ScGaGeTe (P21/m), superlattice with a 2 + 2 repeat by GAM (remark: doubtful: it includes the strain energy of another functional's geometry) -> heat of formation -0.14 eV atom⁻¹
CrV2C (Cmcm) by AM05 (remark: doubtful: it includes the strain energy of another functional's geometry) -> heat of formation -0.26 eV atom⁻¹
TiIrRh (P2/m), superlattice with a 1 + 1 repeat by HSE -> heat of formation -0.87 eV atom⁻¹
HfTaMn2 (P4/mmm) by OFR2 (remark: doubtful: it includes the strain energy of another functional's geometry) -> heat of formation -0.23 eV atom⁻¹
Mg2La3Ga (Cmmm) by GGA-PBEsol -> heat of formation -0.25 eV atom⁻¹
NbMoAs2 (Imm2), superlattice with a 1 + 1 repeat by RPA@r2SCAN -> heat of formation -0.52 eV atom⁻¹
Mo3Cd (Pm-3n) by HSE -> heat of formation 0.42 eV atom⁻¹
YLuAg2Te4 (P-3m1), superlattice with a 1 + 1 repeat by SCAN (remark: doubtful: it includes the strain energy of another functional's geometry) -> heat of formation -0.95 eV atom⁻¹
TiNbCo2Cu2 (P-3m1) by MACE-MPA-0 (machine-learned potential) -> heat of formation -0.02 eV atom⁻¹
Cd2In2BiSbSe2 (Pm), 2 + 2 superlattice by HSE (remark: doubtful: it includes the strain energy of another functional's geometry) -> heat of formation -0.41 eV atom⁻¹
YLu (P-3m1), superlattice with a 4 + 4 repeat by r2SCAN-L (remark: doubtful: it includes the strain energy of another functional's geometry) -> heat of formation 0.01 eV atom⁻¹
YSF (C2/m) by HSE -> heat of formation -3.19 eV atom⁻¹
Ca2Sn4Se3S3 (P2/c), superlattice with a 2 + 2 repeat by PET-MAD-S 1.6 (machine-learned potential) -> heat of formation -1.04 eV atom⁻¹
CoNiAlSi2 (P2/c), superlattice with a 2 + 2 repeat by GGA-PBEsol -> heat of formation -0.59 eV atom⁻¹
PdPtAuZn (P4/mmm), superlattice with a 1 + 1 repeat by r²SCAN -> heat of formation -0.31 eV atom⁻¹
NaPoS2 (I41/amd) by GGA-PBEsol -> heat of formation -0.55 eV atom⁻¹
NiPdSi (P4/nmm) by GGA-PBEsol -> heat of formation -0.73 eV atom⁻¹
CuAl2-type Ta2Ni (I4/mcm) by DFT-LDA (remark: doubtful: it includes the strain energy of another functional's geometry) -> heat of formation -0.24 eV atom⁻¹
PdPtSi (P4/mmm), 2 + 2 superlattice by r²SCAN -> heat of formation -0.70 eV atom⁻¹
Pb3SnSe2S2 (Pmm2), superlattice with a 2 + 2 repeat by GGA-PBEsol -> heat of formation -0.51 eV atom⁻¹
TiNi2Pt2 (P2/c), superlattice with a 2 + 2 repeat by r²SCAN -> heat of formation -0.22 eV atom⁻¹
Ti6AlSn (P-6m2), superlattice with a 1 + 1 repeat by DFT-LDA (remark: doubtful: it includes the strain energy of another functional's geometry) -> heat of formation -0.30 eV atom⁻¹
K2AlInSb2 (P21/m), superlattice with a 4 + 4 repeat by PET-OMAD-S (machine-learned potential) -> heat of formation -0.32 eV atom⁻¹
KRbBr2F2 (Cmmm), superlattice with a 1 + 1 repeat by TM (remark: doubtful: it includes the strain energy of another functional's geometry) -> heat of formation -1.94 eV atom⁻¹
TiPt4 (R-3m) by r2SCAN+rVV10 (remark: doubtful: it includes the strain energy of another functional's geometry) -> heat of formation -0.38 eV atom⁻¹
A15 V3Pd (Pm-3n) by HSE -> heat of formation -0.17 eV atom⁻¹
SrPd2GaSi (P4/nmm) by SevenNet-0 (machine-learned potential) -> heat of formation -0.78 eV atom⁻¹
rutile SnO2 (P42/mnm) by GGA-PBEsol -> heat of formation -1.74 eV atom⁻¹; vs experimental value: formation enthalpy = -138.8 kcal/mol (rutile)
Sc6Ru4FeCo (Pmma), 2 + 2 superlattice by HSE (remark: doubtful: it includes the strain energy of another functional's geometry) -> heat of formation -0.56 eV atom⁻¹
HgAs2 (P63/mmc) by RPA@r2SCAN (remark: doubtful: it includes the strain energy of another functional's geometry) -> heat of formation 0.07 eV atom⁻¹
NbPd4 (I4/m) by DFT-LDA (remark: doubtful: it includes the strain energy of another functional's geometry) -> heat of formation -0.37 eV atom⁻¹
A15 V3Ga by GGA-PBEsol -> heat of formation -0.19 eV atom⁻¹